Computed values

Calculations on Sn on Hf's site next to Sn on Hf's site in monoclinic HfO2 (P21/c) (charge -1, spin 1/2, about C1 symmetry, nucleus: Sn with 6 O at 2.03 to 2.21 Å, part of the defect, 4.0 Å from the atom with the most spin) with HSE06 (remark: this charge is never the stable one) yield a net spin on the atom (in its Voronoi cell) of 0.012 electrons, a net s spin on the atom (in its PAW sphere) of 0.014 electrons and a net p spin on the atom (in its PAW sphere) of 0.003 electrons. With DD-PBE0 on HSE06 geometries, we obtain for a S-for-C substitution complexed with a vanadium-for-Si substitution in 4H-silicon carbide (4H polytype, charge +1, spin 1, on the quasi-cubic site of C and the quasi-cubic site of Si, about C3v symmetry, nucleus: Si with 4 C at 1.85 to 1.93 Å, 2.71 Å from the atom with the most spin, mean of 3 alike) a net spin on the atom (in its Voronoi cell) of 0.019 electrons.